Computed values

When CuPt-ordered GaAlAs2 (R3m) is calculated with r2SCAN (remark: without LO-TO splitting), the top zone-centre optical mode is 364 cm-1.
When hexagonal ScMoSnN (P63mc) is calculated with MACE-MPA-0 (machine-learned potential) (remark: without LO-TO splitting), the top zone-centre optical mode is 404 cm-1.
We ran r2SCAN on monoclinic SrAl4O7 (strontium dialuminate) (C2/c) (remark: without LO-TO splitting) and found that its top zone-centre optical mode is 963 cm-1.
When monoclinic CoPt2Ni (P2/m) ((001) plane strained biaxially by -1.2%) is calculated with EAM (force field) (remark: without LO-TO splitting), the top zone-centre optical mode is 263 cm-1.
We ran PET-OMat-S+D3(BJ) (machine-learned potential) on Ga4AlPAs4 (R3m) (remark: without LO-TO splitting) and found that its top zone-centre optical mode is 437 cm-1.
When monoclinic GaSeBr (P21/m) is calculated with HSE06+D3 (remark: without LO-TO splitting), the top zone-centre optical mode is 333 cm-1.
We ran PBEsol on cubic TiRhCuGa (F-43m) ((111) plane strained biaxially by +2.4%) (remark: without LO-TO splitting) and found that its top zone-centre optical mode is 238 cm-1.
We ran SevenNet-l3i5 (machine-learned potential) on rhombohedral Ni3B (trinickel boride) (R-3c) (remark: without LO-TO splitting) and found that its top zone-centre optical mode is 725 cm-1.
When trigonal MgCd5S2Te4 (P3m1) (under 3 GPa pressure) is calculated with HISS (remark: without LO-TO splitting), the top zone-centre optical mode is 396 cm-1.
When trigonal ordered Sn0.75Ge0.25S0.5Se1.5 (P3m1) ((0001) plane strained biaxially by -0.8%) is calculated with r²SCAN+D3(BJ) (remark: without LO-TO splitting), the top zone-centre optical mode is 338 cm-1.
We ran HSE06 on tetragonal Ti3Au (P4/mmm) ((001) plane strained biaxially by +1%) (remark: without LO-TO splitting) and found that its top zone-centre optical mode is 263 cm-1.
When monoclinic La2CrMoO8 (C2) (+2% uniaxial strain parallel to [001]) is calculated with SevenNet-0 (machine-learned potential) (remark: without LO-TO splitting), the top zone-centre optical mode is 796 cm-1.